| compound | space group | system | functional | remark | result |
|---|---|---|---|---|---|
| ordered Ga0.75Al0.25As0.625Sb0.375 | R3m, no. 160 | - | PBEsol | - | formation enthalpy -0.2 eV atom⁻¹ |
| Ta2TiSi2C5 | P3m1, no. 156 | P3m1 site ordering, fraction of unlike pairs = 10% | r²SCAN | - | calculated density 7.023 g/cm^3; mean nearest-neighbour (NN) spacing 1.972 angstrom; unit cell dimension a 3.234 angstrom; unit-cell parameter c 27.45 angstrom |
| magnesium silver tin telluride MgAg2SnTe4 | Ama2, no. 40 | - | HSE06 | - | calculated density 5.349 g/cm^3; mean nearest-neighbour (NN) spacing 2.772 angstrom; unit cell dimension a 9.219 angstrom; unit cell dimension b 9.177 angstrom; unit-cell parameter c 12.76 angstrom |
| Al2SSeTe | P1, no. 1 | P1 site ordering, fraction of unlike pairs = 62% | r²SCAN50 | - | median energy of optical excitations 8.865 eV |
| Ru3AgCu4 intermetallic | P2/m, no. 10 | - | r²SCAN | doubtful: it includes the strain energy of another functional's geometry | formation enthalpy 0.3 eV atom⁻¹ |
| niobium indium oxide Nb2InO6 | C2/m, no. 12 | P = 4 GPa | r²SCAN | - | unit cell dimension a 9.943 angstrom; unit cell dimension b 3.771 angstrom; unit-cell parameter c 6.911 angstrom; calculated density 5.684 g/cm^3; mean nearest-neighbour (NN) spacing 1.924 angstrom; minimum first-shell coordination distance d_min of Nb 1.870 angstrom |
| GeTi3O8 | P2/m, no. 10 | - | PBEsol | without LO-TO splitting | highest optical phonon frequency at Γ 799 cm⁻¹ |
| copper cadmium scandium telluride CuCd2ScTe4 | Ama2, no. 40 | - | PBEsol | - | volume per atom 32 Å3/atom |